DFT results

compound; system; functional; remark; initial-state O 1s binding energy relative to the average for oxygen in the defect-free film [eV]; initial-state contribution to the O 1s binding energy shift, referenced to the same atom with no defect present [eV]
melt-quenched amorphous InGaZnO₄ (quench rate 3 K/ps); "O atom (bonded to 3 Ga; 2.74 Å from the defect) at interstitial H (charge +1; as a hydroxyl; nearest metals Ga at 2.3 Å, In at 2.5 Å, In at 2.8 Å, In at 3.1 Å and Zn at 3.2 Å)"; DFT-r2SCAN; "not checked against measurements; a learned potential made the glass; without the cell's charged background, about 0.2 eV higher per unit of positive charge; with the core hole its sign may differ"; -0.03; 0.15